Calculated properties

formula & symmetry & system & theory & remark & net magnetization [μB/atom] \\
\hline
Mn2CoPb & F-43m & - & vdW-DF2 & - & 2.0 \\
YFe₂Ge₂ & I4/mmm, No. 139 & - & r²SCAN & - & 1.1 \\
TaVAu₄Ni₂ & C222, No. 21 & lattice parameters set to TaVPt₄Ni₂ values & GGA-PBEsol & - & 0.3 \\
Fe2CoPd3 & P2/m & - & r²SCAN+rVV10 & - & 1.6 \\
FePt3Mg2 & P4/mmm & - & GGA-PBEsol & - & 0.6 \\
Nb₄VC₃ & P6₃/mmc, No. 194 & lattice parameters set to Nb₄AlC₃ values & GGA-PBEsol & - & 0.3 \\
V₂FeCo₃ & C2, No. 5 & biaxially strained by +4.5% in the (001) plane & GGA-PBEsol & - & 0.6 \\
NdNi4Cu & Cmmm & +0.75% biaxial strain in the (001) plane & GGA-PBEsol & doubtful: the run may have ended in a false, metastable or unconverged electronic or spin state & 0.4 \\